We ran r2SCAN meta-GGA on an O atom (bonded to 1 In and 2 Ga; 3.68 Å from the defect) at an O vacancy (charge 0; the missing O was bonded to 2 In and 1 Zn; nearest metals Zn at 1.6 Å, In at 1.9 Å, In at 2.5 Å, Ga at 3.0 Å and Ga at 3.5 Å) in low-density non-crystalline InGaZnO₄ (mass density 4.75 g/cm³) (remark: such values missed their lab check; a learned potential made the glass) and found that its electric quadrupole coupling constant C_Q of the O-17 nucleus is 5.71 MHz and its asymmetry ηQ of the quadrupole coupling tensor is 0.52.